Computed values

compound & system & theory & remark & quadrupole interaction constant C_Q of the ⁷¹Ga nucleus [MHz] & EFG tensor asymmetry \\
\hline
InGaZnO$_4$ in the amorphous state & Ga atom (bonded to 4 O; 3.50 Å from the defect) at interstitial H (charge -1; as a hydroxyl; nearest metals Zn at 2.3 Å, Zn at 2.5 Å, Ga at 2.6 Å, Zn at 2.6 Å and Ga at 2.7 Å) & r2SCAN meta-GGA & such values missed their lab check; a learned potential made the glass; metals trap two of the electrons, and in HSE06 such forms are almost never as stable as charge +1 & -19.1 & 0.23 \\